DFT results

Within HSE06+D3, C4H12Br4FeAs (space group F-43m) (at 1 GPa) is found to have a computed bandgap energy of 3.06 eV.

the La-Ir-Zn compound La4Ir3Zn (space group Pmm2) (+4.5% uniaxial strain along [100], other dimensions held) was studied in SG4, where its computed bandgap energy equals 0.00 eV.

LiTiPb2O6 (lithium titanium lead oxide) (space group R3) (+3% uniaxial strain along [1-100], other dimensions held) was studied in GGA-PBEsol, where its computed bandgap energy equals 0.00 eV.

Within MS1, Ru8Ge (space group I4/mmm) is found to have a computed bandgap energy of 0.00 eV.

Within r2SCAN+D3(BJ), NbP6O12 (space group R-3) (+1.2% biaxial strain in the (0001) plane) is found to have a computed bandgap energy of 0.00 eV.

ScTa5 (space group Cmmm) (at 1 GPa) was studied in HSE, where its computed bandgap energy equals 0.00 eV.

Within GGA-PBEsol, Y3Co7Au2 (space group R-3m) is found to have a computed bandgap energy of 0.00 eV.

Within r2SCAN+rVV10, NiC2N2SeS (space group Cm) (spins parallel) is found to have a computed bandgap energy of 1.03 eV.

C14H12Ag2F6N4S4 (space group P-1) was studied in DD-PBE0, where its computed bandgap energy equals 3.82 eV.

Within GGA-PBEsol, CsNbI5Cl (space group P1) is found to have a computed bandgap energy of 0.62 eV.

Within HSE, the Ga-Sn-Bi compound GaSnBi (space group I4mm) (+0.5% biaxial strain in the (100) plane) is found to have a computed bandgap energy of 0.00 eV.

Within HSE06+D3(BJ), C6H8As2 (space group P21/c) is found to have a computed bandgap energy of 1.73 eV.